First-principles data

| formula | symmetry | case | method | result |
|---|---|---|---|---|
| HfTaWMo | Pmmm | - | vdW-DF2 | DOS within ~0.2 eV of EF 1.357 states/eV per atom; mean carrier speed at the Fermi energy 4.625 10⁵ m/s; Drude plasma energy ħω_p averaged over directions 7.504 eV; (ρλ)_avg over directions 5.090 10⁻¹⁶ Ω m² |
| RuCoAl | Cmcm | +1.6% equibiaxial strain in (001) | PET-OMat-S (machine-learned potential) | cell volume per atom 13.3 A^3/atom |